First-principles data

Compound  Space group  System  Method  Remark  Specific surface energy [J m⁻²]  measured
Cu₂NI (1 0 0)  I4̄m2, No. 119  3.5 Å thick  DFT (LDA)  -  0.59  -
Ru₂Si (0 0 1)  Pnma, No. 62  14.8 Å thick  MACE-MPA-0 (machine-learned potential)  -  2.36  -
MgZnO₂ (112̄0)  R3m, No. 160  9.7 Å thick  RPBE  doubtful: it includes the strain energy of another functional's geometry  0.98  -
Cd₅HgSe₃Te₃ (0 1 0)  Cm, No. 8  20.0 Å thick  DFT-PBEsol  -  0.28  -
SrMg2N2  P-3m1  (11-20) surface, 3.6 Å film  DFT-PBE  -  1.16  -
ZrTiSi₂ (0 1 0)  P2₁/m, No. 11  5.5 Å thick  revPBE  doubtful: it includes the strain energy of another functional's geometry  1.66  -
Cr2GaC MAX phase  P63/mmc  (10-10) surface, 7.4 Å film  MACE-MPA-0 (machine-learned potential)  -  2.38  -
titanium sesquioxide (0001)  R3̄c, No. 167  6.9 Å thick  DFT-PBE  doubtful: it includes the strain energy of another functional's geometry  1.63  -
HfW  Pm-3m  (110) surface, 14.0 Å film  DFT-r2SCAN  doubtful: it includes the strain energy of another functional's geometry  2.28  -
Cd₃HgTe₄ (0 1 0)  Cm, No. 8  4.6 Å thick  PET-OMat-S (machine-learned potential)  -  0.12  -
CuPt-ordered InGaAs₂ (112̄0)  R3m, No. 160  8.3 Å thick  DFT-r2SCAN  -  0.57  -
naquite (iron monosilicide)  -  (0 0 1) surface plane, 11.1 Å thick  DFT-PBE  doubtful: it includes the strain energy of another functional's geometry  2.40  -
In₃GaP₂As₂ (0 1 0)  Cm, No. 8  4.2 Å thick  DFT-PBE  doubtful: it includes the strain energy of another functional's geometry  0.42  -
SC16 GaAs  Pa-3  (110) surface, 9.7 Å film  DFT-r2SCAN  doubtful: it includes the strain energy of another functional's geometry  0.75  GaAs (zinc-blende, F-43m): surface energy 0.86 J/m² ((110) face)
ZrGeTe4  Cmc21  (110) surface, 11.5 Å film  DFT (LDA)  doubtful: it includes the strain energy of another functional's geometry  0.71  -
TiTaNbMo₃ (0 1 0)  Cmm2, No. 35  6.8 Å thick  DFT (LDA)  -  2.81  -
4H-zinc sulphide (112̄0)  P6₃mc, No. 186  7.6 Å thick  DFT-PBEsol  -  0.50  -
TiVO4  I-4m2  (100) surface, 7.5 Å film  DFT-PBE  -  0.41  -
MgZn2-type Be₂Cr (101̄0)  -  3.6 Å thick  DFT-PBE  doubtful  3.19  -
GeSi₃O₈ (0 1 0)  Cmmm, No. 65  9.1 Å thick  rigid-ion Morse (force field)  -  1.95  -
wurtzite zinc telluride (101̄0)  -  11.3 Å thick  PET-MAD-S 1.6 (machine-learned potential)  -  0.31  ZnTe (F-43m): surface energy 0.56 J/m² ((110) face, fracture energy, fracture experiments)
GaBN₂ (112̄0)  P3m1, No. 156  7.2 Å thick  r2SCAN+rVV10  doubtful: it includes the strain energy of another functional's geometry  0.96  -
Si₂CGe (112̄0)  P3m1, No. 156  3.4 Å thick  PET-OMAD-S (machine-learned potential)  -  0.60  -
CaV2O6  C2/m  (010) surface, 3.7 Å film  PET-OMat-S (machine-learned potential)  -  0.38  -
Zr₃MoC₄ (0 1 0)  C2/m, No. 12  4.9 Å thick  DFT-PBEsol  -  3.25  -
zirconium disilicide (0 0 1)  Cmcm, No. 63  5.5 Å thick  DFT (LDA)  doubtful: it includes the strain energy of another functional's geometry  1.93  -
iron (1 1 1)  Fm3̄m, No. 225  11.8 Å thick  DFT-PBE  doubtful: it includes the strain energy of another functional's geometry  2.79  Fe (phase not stated): mean surface energy 2.1 J/m² (generally measured just below melting point)
ZrSiS  P4/nmm  (100) surface, 8.9 Å film  DFT-PBE  -  1.62  -
InAl₃AsBi₃ (0 1 0)  Cm, No. 8  6.6 Å thick  DFT-PBEsol  -  0.44  -
Cu₄TiS₄ (0 0 1)  I4̄2m, No. 121  16.0 Å thick  PET-MAD-S 1.6 (machine-learned potential)  -  0.30  -
β-MoNi₄ (1 1 0)  -  8.1 Å thick  DFT-PBEsol  doubtful: it includes the strain energy of another functional's geometry  2.89  -
PtNiSi₂ (0 1 0)  Pmn2₁, No. 31  5.4 Å thick  DFT-PBE  -  1.72  -